HSE06+D3(BJ) gives tetragonal BH2N in P4_32_12 (under 1.5 GPa) a CBM effective mass of 1.36 m0.
AM05 gives cubic GeO5Sr3 in P-43m a CBM effective mass of 0.40 m0.
DFT-PBEsol gives monoclinic AlB2BiO6 in C2 (under +3.38% shear between [100] and [010]) a CBM effective mass of 0.86 m0.
SCAN predicts that cubic Kr in Fm-3m (biaxially strained by +1% in the (111) plane) has a CBM effective mass of 0.53 m0. Experiment gives unstrained Kr (solid, Fm-3m) an electron mass of 0.5 m_e (from Wannier series of methyl iodide impurity, impurity absorption spectra).
DFT-r2SCAN predicts that ScGa2Al4P7 in Imm2 has a CBM effective mass of 2.55 m0.
TASK predicts that monoclinic C2H8N2 in P2_1/c has a CBM effective mass of 0.66 m0.
DFT-PBEsol gives monoclinic Ag2Br4KRb5 in C2/m a CBM effective mass of 0.67 m0.
DFT-r2SCAN gives tetragonal Fr2H4Ni in I4/mmm (under 3 GPa) a CBM effective mass of 0.44 m0.